Compound	Theory	Remark	Result
Si-terminated IrSi(011) slab (axes b < a < c) carrying adsorbed SiH4	rev-vdW-DF2	some starts fell apart, so it may be short-lived	ΔZPE_ads 0.02 eV; net QTAIM charge on the adsorbate 0.00 e; work function change upon adsorption at one adsorbate per 1.57 nm² -0.12 eV; highest harmonic vibrational frequency of the adsorbate 2180 1/cm
adsorbed N2 on Si-terminated tetragonal MoSi2(112)	rev-vdW-DF2	-	ΔZPE_ads 0.02 eV; net QTAIM charge on the adsorbate -0.04 e; work function change upon adsorption at one adsorbate per 1.24 nm² 0.00 eV; highest harmonic vibrational frequency of the adsorbate 2336 1/cm
SiCl2I2 adsorption on Ru/Si-terminated CsCl-type RuSi(110)	rev-vdW-DF2	some starts fell apart, so it may be short-lived	ΔZPE_ads 0.01 eV; net QTAIM charge on the adsorbate 0.07 e; work function change upon adsorption at one adsorbate per 0.97 nm² -0.69 eV; highest harmonic vibrational frequency of the adsorbate 558 1/cm
SiI3CH2CHCH2 adsorbed on Ni/Si-terminated NiSi(010) (axes b < a < c)	rev-vdW-DF2	-	ΔZPE_ads 0.02 eV; net QTAIM charge on the adsorbate -1.17 e; work function change upon adsorption at one adsorbate per 1.16 nm² -0.72 eV; highest harmonic vibrational frequency of the adsorbate 2955 1/cm
Ru(10-11) with adsorbed NO	rev-vdW-DF2	-	ΔZPE_ads 0.05 eV; net QTAIM charge on the adsorbate -0.97 e; work function change upon adsorption at one adsorbate per 0.93 nm² 0.15 eV; highest harmonic vibrational frequency of the adsorbate 754 1/cm
NO/CoSi2(110) with mixed Co/Si termination	rev-vdW-DF2	-	ΔZPE_ads 0.08 eV; net QTAIM charge on the adsorbate -0.27 e; work function change upon adsorption at one adsorbate per 1.21 nm² -0.02 eV; highest harmonic vibrational frequency of the adsorbate 1807 1/cm
Mo(111) with adsorbed MoOF3	rev-vdW-DF2	some starts fell apart, so it may be short-lived	ΔZPE_ads 0.02 eV; net QTAIM charge on the adsorbate -2.01 e; work function change upon adsorption at one adsorbate per 1.2 nm² 0.47 eV; highest harmonic vibrational frequency of the adsorbate 536 1/cm
adsorbed TiBr3 on the silicon-terminated (210) surface of TiSi (indexed with b < c < a)	rev-vdW-DF2	-	ΔZPE_ads 0.02 eV; net QTAIM charge on the adsorbate -0.36 e; work function change upon adsorption at one adsorbate per 0.97 nm² 0.08 eV; highest harmonic vibrational frequency of the adsorbate 287 1/cm
cyclo[CH2CH2CH2CH2CH2CH2]* on Ir(211)	rev-vdW-DF2	-	ΔZPE_ads -0.09 eV; net QTAIM charge on the adsorbate 0.12 e; work function change upon adsorption at one adsorbate per 1.09 nm² -0.90 eV; highest harmonic vibrational frequency of the adsorbate 2982 1/cm
HCN adsorbed on Al/Rh-terminated RhAl(110)	rev-vdW-DF2	-	ΔZPE_ads 0.04 eV; net QTAIM charge on the adsorbate -1.05 e; work function change upon adsorption at one adsorbate per 1.01 nm² -0.31 eV; highest harmonic vibrational frequency of the adsorbate 2993 1/cm
Rh(211) with adsorbed CH3C(CH2)OH	rev-vdW-DF2	-	ΔZPE_ads 0.02 eV; net QTAIM charge on the adsorbate 0.00 e; work function change upon adsorption at one adsorbate per 1.07 nm² -0.60 eV; highest harmonic vibrational frequency of the adsorbate 3471 1/cm
Al(C2H5)3 adsorbed on Al/Sc-terminated Al3Sc(111)	rev-vdW-DF2	-	ΔZPE_ads -0.02 eV; net QTAIM charge on the adsorbate -0.40 e; work function change upon adsorption at one adsorbate per 1.16 nm² -0.14 eV; highest harmonic vibrational frequency of the adsorbate 2991 1/cm
(110)-oriented γ-TiAl with Al(N(CH3)2)2I adsorbed on its Al-terminated surface	rev-vdW-DF2	-	ΔZPE_ads 0.05 eV; net QTAIM charge on the adsorbate -1.10 e; work function change upon adsorption at one adsorbate per 1.37 nm² -0.22 eV; highest harmonic vibrational frequency of the adsorbate 3016 1/cm
TaBr4 adsorbed on Al-terminated Al3Ta(110)	rev-vdW-DF2	-	ΔZPE_ads 0.02 eV; net QTAIM charge on the adsorbate -1.69 e; work function change upon adsorption at one adsorbate per 1.4 nm² 0.32 eV; highest harmonic vibrational frequency of the adsorbate 191 1/cm
C2H2 adsorbed on the Si-terminated NiSi2(111) surface	rev-vdW-DF2	-	ΔZPE_ads 0.11 eV; net QTAIM charge on the adsorbate -1.45 e; work function change upon adsorption at one adsorbate per 1.15 nm² -0.23 eV; highest harmonic vibrational frequency of the adsorbate 2966 1/cm
C2H6 adsorbate on the mixed molybdenum/nitrogen termination of beta-Mo2N(001)	rev-vdW-DF2	-	ΔZPE_ads 0 eV; net QTAIM charge on the adsorbate -0.04 e; work function change upon adsorption at one adsorbate per 1.08 nm² -0.40 eV; highest harmonic vibrational frequency of the adsorbate 3021 1/cm